| crystal | symmetry | case | method | remark | result |
|---|---|---|---|---|---|
| β-N4Si3 | - | H-vacancy pair (H_i–V_N), charge +1, spin 1/2, on the N site with 3 Si at a mean 1.73 Å, about Cs symmetry, nucleus: N with 3 Si at 1.70 to 1.73 Å, 4.67 Å from the atom with the most spin | PBEsol on HSE06 geometries | this charge is never the stable one | a_iso(¹⁴N) 11.3 MHz; dipolar hyperfine coupling T of ¹⁴N (A∥ = A_iso + 2T) 1.94 MHz; ¹⁴N quadrupole coupling constant e²qQ/h -1.91 MHz; local spin population from Voronoi analysis 0.038 electrons |
| wurtzite GaN | P63mc | Na on Ga's site, charge +1, spin 3/2, about C3v symmetry, nucleus: N with 3 Ga at 1.90 to 1.91 Å and 1 Na at 2.22 Å, 3.55 Å from the atom with the most spin | HSE | - | a_iso(¹⁴N) 5.39 MHz; dipolar hyperfine coupling T of ¹⁴N (A∥ = A_iso + 2T) 3.82 MHz; ¹⁴N quadrupole coupling constant e²qQ/h -0.26 MHz; quadrupolar asymmetry parameter ηQ 0.00; local spin population from Voronoi analysis 0.242 electrons; PAW-sphere s spin population of the atom 0.009 electrons |